gas-phase reaction GeH3(NHMe) → GeH2 + MeNH2
functional: transition-state theory on ωB97M(2)//PBE0-D3(BJ)
remark: not checked against measurements
log10(k∞/s⁻¹) at 200 °C: -12.7
log10(k∞/s⁻¹) at 300 °C: -8.2
log10(k∞/s⁻¹) at 400 °C: -5.0

[CH3][N]1[SiH]2[N]([CH3])[C]12[CH3] adsorbed on Ir(111)
functional: RPBE//rev-vdW-DF2
remark: the same calculation in rev-vdW-DF2 missed its lab check on binding energies; a pose with a barely broken bond is lower; some starts fell apart, so it may be short-lived
adsorption free energy in the harmonic approximation at 200 °C and 10 Pa: -0.32 eV
adsorption free energy in the harmonic approximation at 300 °C and 10 Pa: 0.04 eV
adsorption free energy in the harmonic approximation at 400 °C and 10 Pa: 0.39 eV

gas-phase dissociative electron attachment e⁻ + W(OMe)2 → W(OMe) + OCH3⁻
functional: CCSD(T)//ωB97X-D3(BJ)
remark: not checked against measurements; a ground state's spin is unsure
thermodynamic threshold energy at 0 K: 3.65 eV

amorphous InGaZnO4 quenched at 270 K/ps, O atom (bonded to 1 Ga and 2 Zn; to 2 Ga and 2 Zn without the defect; 3.25 Å from the defect) at an O vacancy (charge 0; the missing O was bonded to 1 In, 1 Ga and 1 Zn; nearest metals Zn at 1.3 Å, Ga at 2.0 Å, In at 2.4 Å, Ga at 3.2 Å and Ga at 3.5 Å)
functional: LAK on r2SCAN geometries
remark: such values missed their lab check; a learned potential made the glass
¹⁷O quadrupolar coupling constant C_Q: 4.73 MHz

polar orthorhombic (Pca21) ZrO2 with Y on 6.25% of the cation sites and Ta on 6.25% of the cation sites, (001) film at +2% biaxial strain, one quasi-random Zr28Y2Ta2O64 cell, single domain, axis 1 the long one and 3 along the polarization as counted from fluorite
functional: r²SCAN
remark: not checked against measurements
out-of-plane d33,f of a substrate-clamped film: -8.21 pm/V

aqueous conversion of [TiO(C2H6O7P2)(H2O)3] (distorted octahedral, singlet, ligand bound by 2 phosphoryl O, protonated at alcohol O and phosphoryl O ×2) to [Ti(C2H6O7P2)(OH)2(H2O)2] (octahedral, singlet, ligand bound by 2 phosphoryl O, protonated at alcohol O and phosphoryl O ×2), balanced by liquid water; ligand, in any protonation state: 1-hydroxyethane-1,1-diphosphonate
functional: r2SCAN-D4/SMD//B3LYP-D4 with no outer waters
remark: not checked against measurements
standard Gibbs free energy change at 25 °C: 0.7 kJ/mol

the gas-phase reaction GeMe3(NHtBu) → GeMe3(NH2) + Me2C=CH2
functional: ωB97M-V//PBE0-D3(BJ)
remark: not checked against measurements
one-step activation enthalpy at 298 K: 275.2 kJ/mol
Gibbs free energy of activation at 298 K and 1 bar (one step): 275 kJ/mol
Gibbs free energy of activation at 500 K and 1 bar (one step): 275 kJ/mol
Gibbs free energy of activation at 700 K and 1 bar (one step): 276 kJ/mol

Al(111) slab, initially bare, with F surface coverage of 14.5 atoms per square nanometre, reaction F(g) → F(surface), 0.83 nm² cell
functional: r2SCAN+rVV10
remark: this method missed its lab check; a rebuilt layer, which a real surface needn't reach
coverage-averaged reaction energy, 0 → this coverage: -5.60 eV

diamond cubic Si (space group Fd-3m), Mn on Si's site, charge -1, spin 2, about Cs symmetry, nucleus: Mn with 4 Si at 2.43 to 2.47 Å, part of the defect and with the most spin
functional: r2SCAN on HSE06 geometries
remark: transition-metal guests' couplings missed their lab check; may be spin-contaminated; the orbital term is left out, and may be large
A_iso(⁵⁵Mn): 11.7 MHz
A_aniso(⁵⁵Mn) (A∥ = A_iso + 2A_aniso): -9.87 MHz

second intermediate in the aqueous cleavage of the Si-H bond of Si(SiH3)(NH2)(OH)-H (a cluster model of silicon with nitrogen) by HF2⁻, 3 further explicit waters, etchant at 1 mol/L, associative path; at this point: adduct
functional: ωB97M-V/SMD//B3LYP-D4
Wiberg index of the scissile Si–H bond to the leaving group: 0.78
IAO charge on the central Si atom: 1.28 e
q_IAO(leaving H): -0.29 e
Si-F Wiberg bond order (new bond): 0.43

bare TiN(100) vs. amorphous SiO2 (4.1 OH nm⁻²), initial uptake of RuO4 after the inhibitor ethanethiol (100 Pa; a layer with a one-molecule gap in each cell wherever it stays), precursor at 10 Pa
functional: transition-state theory on r2SCAN+rVV10 (no better than guessing on published processes)
remark: this method missed its lab check on sticking probabilities; first steps on ideal surfaces, not a film's selectivity; one patch of a glass that a learned potential made; the limits are for a further step that takes 1 s or no time; the slab has a lower form; this approach missed its lab check on selectivity; uptake on TiN(100) is rough
lower end of the estimated range of log10 of the TiN(100) versus SiO2 uptake-rate ratio at 150 °C: 11.3
lower end of the estimated range of log10 of the TiN(100) versus SiO2 uptake-rate ratio at 250 °C: 10.0
lower end of the estimated range of log10 of the TiN(100) versus SiO2 uptake-rate ratio at 350 °C: 9.1
upper-bound log10 uptake-rate ratio TiN(100)/SiO2 at 150 °C: 23.4
upper-bound log10 uptake-rate ratio TiN(100)/SiO2 at 250 °C: 22.0
upper-bound log10 uptake-rate ratio TiN(100)/SiO2 at 350 °C: 21.1

SiHMe3 adsorbed on bare W(110), coverage 0.88 per nm², reacted: split into SiC3H9 (on W) and H (on W), 1 Si-H bond opened
functional: r2SCAN+rVV10
remark: this method missed its lab check; other products may be lower
energy change on reactive adsorption of the gas-phase molecule (negative if exothermic): -2.35 eV